At the HSE06 on r2SCAN geometries level, an In atom (bonded to 6 O; 2.76 Å from the defect) at interstitial H (charge -1; as a hydroxyl; nearest metals Ga at 2.4 Å, In at 2.5 Å, In at 2.6 Å, In at 2.8 Å and Ga at 3.0 Å) in low-density a-InGaZnO4 model with ρ = 4.75 g·cm⁻³ (remark: such values missed their lab check, which had only other elements; a learned potential made the glass; it may ionize in a larger cell; metals trap two of the electrons, and in HSE06 such forms are almost never as stable as charge +1) shows a ¹¹⁵In C_Q of 238 MHz.

At the HSE06 on r2SCAN geometries level, an In atom (bonded to 5 O; to 6 O without the defect; 3.88 Å from the defect) at an O vacancy holding one H (charge +1; as H on metal; the missing O was bonded to 1 In, 1 Ga and 1 Zn; nearest metals Ga at 2.0 Å, Zn at 2.0 Å, In at 2.2 Å, In at 3.2 Å and In at 3.3 Å) in amorphous In-Ga-Zn oxide (In:Ga:Zn = 4:2:3) (remark: such values missed their lab check, which had only other elements; a learned potential made the glass; includes a lasting rearrangement of the glass) shows a ¹¹⁵In C_Q of 118 MHz.

According to HSE06 on r2SCAN geometries, an In atom (bonded to 5 O at 2.08 to 2.35 Å) in amorphous form of In2O3 (pristine, quenched model 3) (remark: such values missed their lab check, which had only other elements; a learned potential made the glass) has a ¹¹⁵In C_Q of -216 MHz.

According to LAK on r2SCAN geometries, an In atom (bonded to 5 O; to 6 O without the defect; 2.04 Å from the defect) at an O vacancy (charge 0; the missing O was bonded to 2 In and 1 Ga; nearest metals In at 1.6 Å, Ga at 1.9 Å, In at 2.0 Å, Ga at 3.2 Å and Ga at 3.2 Å) in amorphous 1:3:2 indium-gallium-zinc oxide (remark: such values missed their lab check, which had only other elements; a learned potential made the glass; the sign means little, as η is near 1) has a ¹¹⁵In C_Q of 142 MHz.